DFT results

GaNi$_{2}$Ca$_{2}$C (100) in Immm, no. 71, slab thickness = 6.0 Å; DFT (PBEsol); E$_{vac}$ − E$_{F}$: 3.80 eV
ZnIr$_{6}$Ti$_{5}$ (001) in Immm, no. 71, slab thickness = 6.2 Å; HSE12s; E$_{vac}$ − E$_{F}$: 4.76 eV
Ga$_{2}$Au$_{2}$HfLa (11$\bar{2}$0) in P$\bar{6}$m2, no. 187, slab thickness = 6.7 Å; HSE12s; E$_{vac}$ − E$_{F}$: 4.00 eV
NbV4Mn5 in P4/mmm, (101) surface, 11.3 Å film; DFT (r2SCAN); E$_{vac}$ − E$_{F}$: 3.93 eV
Ca$_{4}$Sb$_{2}$N, (100)-oriented slab, ≈10-Å-thick layer with the outermost Ca substituted by Ba, indices in the ordered crystal's lattice basis; DFT (r2SCAN); E$_{vac}$ − E$_{F}$: 3.73 eV
Ga$_{2}$YLa (110) in P4/mmm, no. 123, slab thickness = 20.5 Å; DFT (PBEsol); E$_{vac}$ − E$_{F}$: 3.21 eV
ZnAu$_{2}$MgBa (100) in I$\bar{4}$m2, no. 119, slab thickness = 4.3 Å; DFT (PBEsol); E$_{vac}$ − E$_{F}$: 2.93 eV
Ni$_{2}$LaGeN (100) in Cmcm, no. 63, slab thickness = 7.3 Å; DFT (r2SCAN); E$_{vac}$ − E$_{F}$: 3.64 eV
Nb6VPd in I4/mmm, (100) surface, 6.9 Å film; DFT (r2SCAN); E$_{vac}$ − E$_{F}$: 4.42 eV
AlIrRuZr (110) in F$\bar{4}$3m, no. 216, slab thickness = 4.4 Å; SG4; E$_{vac}$ − E$_{F}$: 4.14 eV
Cu$_{6}$Pt (10$\bar{1}$1) in R$\bar{3}$, no. 148, slab thickness = 12.9 Å; DFT (PBEsol); E$_{vac}$ − E$_{F}$: 4.55 eV
kotulskite (palladium monotelluride) in P6$_{3}$/mmc, no. 194, (10$\bar{1}$0) surface, slab thickness = 7.2 Å; DFT (r2SCAN); E$_{vac}$ − E$_{F}$: 4.87 eV
Sn$_{3}$NiRu$_{2}$Sc$_{3}$ (10$\bar{1}$0) in P$\bar{6}$2m, no. 189, slab thickness = 19.2 Å; TASK; E$_{vac}$ − E$_{F}$: 3.46 eV
Ga$_{2}$Au$_{5}$Ge$_{2}$ (110) in C2/m, no. 12, slab thickness = 10.5 Å; DFT (PBEsol); E$_{vac}$ − E$_{F}$: 4.59 eV
VTi$_{2}$N$_{3}$ (010) in P2$_{1}$/m, no. 11, slab thickness = 4.4 Å; optB88-vdW; E$_{vac}$ − E$_{F}$: 3.53 eV
Ti$_{4}$CO (110) in I4$_{1}$md, no. 109, slab thickness = 4.9 Å; DFT (r2SCAN); E$_{vac}$ − E$_{F}$: 3.33 eV
CoRhMnSi (110) in F$\bar{4}$3m, no. 216, slab thickness = 8.1 Å; DFT (r2SCAN); E$_{vac}$ − E$_{F}$: 4.64 eV
NiCoGe, (10$\bar{1}$0)-oriented slab, ≈11-Å-thick layer with the outermost Co substituted by Ru, indices in the ordered crystal's lattice basis; DFT (PBEsol); E$_{vac}$ − E$_{F}$: 5.07 eV
TiZr$_{2}$Mg$_{2}$ (110) in I4/mmm, no. 139, slab thickness = 6.4 Å; r²SCAN+D3(BJ)-ATM; E$_{vac}$ − E$_{F}$: 3.62 eV
neptunium dodecaboride (001) in Fm$\bar{3}$m, no. 225, slab thickness = 7.4 Å; v2-sregTM; E$_{vac}$ − E$_{F}$: 5.22 eV
Zn$_{3}$Ti, (0001)-oriented slab, ≈8 Å thick, Zn → Pt substitution at the outermost Zn sites; DFT (PBEsol); E$_{vac}$ − E$_{F}$: 4.83 eV
Zn$_{3}$NbTi$_{2}$ (110) in P4/mmm, no. 123, slab thickness = 6.0 Å; DFT (PBEsol); E$_{vac}$ − E$_{F}$: 4.01 eV
CoRh$_{3}$Ru$_{3}$ (11$\bar{2}$0) in R3m, no. 160, slab thickness = 5.3 Å; DFT (PBEsol); E$_{vac}$ − E$_{F}$: 4.74 eV
Rh$_{3}$Ta (0001) in P6$_{3}$/mmc, no. 194, slab thickness = 4.4 Å; optB88-vdW; E$_{vac}$ − E$_{F}$: 4.97 eV
Cu8Ge in I4/mmm, (100) surface, 11.4 Å film; hybrid DFT (HSE06); E$_{vac}$ − E$_{F}$: 4.25 eV
SrAg5In, (100) film, about 7 Å thick; DFT-LDA; E$_{vac}$ − E$_{F}$: 4.32 eV
AgAu$_{5}$, (10$\bar{1}$0)-oriented slab, ~9 Å thick ({11-20} of the parent hexagonal lattice); DFT (PBEsol); E$_{vac}$ − E$_{F}$: 5.11 eV
AlRh$_{2}$Sc$_{3}$ (110) in P4/mmm, no. 123, slab thickness = 9.1 Å; DFT (PBEsol); E$_{vac}$ − E$_{F}$: 4.00 eV
WTa$_{2}$, (110)-oriented slab, thickness ≈ 9 Å, indexed as {611} in the underlying cubic cell, Mo substituted for the outermost W; WC; E$_{vac}$ − E$_{F}$: 3.74 eV
Fe$_{4}$Mn$_{3}$ (110) in C2/m, no. 12, slab thickness = 7.6 Å; HISS (remark: doubtful: the result may owe much to the strain of another method's geometry); E$_{vac}$ − E$_{F}$: 3.90 eV
SnMnSe$_{4}$, atomically thin sheet; DFT-LDA; E$_{vac}$ − E$_{F}$: 5.61 eV
IrLaCa$_{2}$ (010) in Pnma, no. 62, slab thickness = 9.6 Å; SCAN+rVV10; E$_{vac}$ − E$_{F}$: 2.73 eV